Calculated properties

With PBE0-D3(BJ)//ωB97X-D3(BJ), we obtain for the gas-phase dissociation ZnF → Zn + F (remark: not checked against measurements) a bond dissociation energy (BDE) at 0 K of 2.90 eV.
With r2SCAN-D4//ωB97X-D3(BJ), we obtain for the gas-phase dissociation GaMe2F → GaMeF + CH3 (remark: not checked against measurements) a bond dissociation energy (BDE) at 0 K of 2.95 eV.
Calculations on the gas-phase dissociation Zr(OiPr)2 → Zr(OiPr) + OiPr with B2GP-PLYP-D3(BJ)//ωB97X-D3(BJ) (remark: not checked against measurements; a ground state's spin is unsure; spin-contaminated) yield a bond dissociation energy (BDE) at 0 K of 5.06 eV.
Calculations on the gas-phase dissociation GaCl3(NMe3) → GaCl2(NMe3) + Cl with B2GP-PLYP-D3(BJ)//ωB97X-D3(BJ) (remark: not checked against measurements) yield a bond dissociation energy (BDE) at 0 K of 4.57 eV.
Calculations on the gas-phase dissociation Si(NH2)(OMe) → Si(NH2) + OCH3 with CCSD(T)//ωB97X-D3(BJ) (remark: not checked against measurements) yield a bond dissociation energy (BDE) at 0 K of 4.65 eV.
With PBE0-D3(BJ)//ωB97X-D3(BJ), we obtain for CoCl2(OH2) → CoCl2 + H2O (gas phase) (remark: not checked against measurements) a bond dissociation energy (BDE) at 0 K of 0.69 eV.
With r2SCAN-D4//ωB97X-D3(BJ), we obtain for F atom loss from gaseous AsF2 to form AsF (remark: not checked against measurements) a bond dissociation energy (BDE) at 0 K of 4.60 eV.
With CCSD(T)//ωB97X-D3(BJ), we obtain for Cl atom loss from gaseous Se(SiH3)Cl to form Se(SiH3) (remark: not checked against measurements) a bond dissociation energy (BDE) at 0 K of 2.50 eV.